Simulation summary

Task: estimate the DFT-HSE06 result for a (101) slab of VMo (space group P4/nmm, tetragonal) (film 10.9 angstroms in thickness).
Answer: density of states within about 0.2 eV of the Fermi level 0.595 states/eV per atom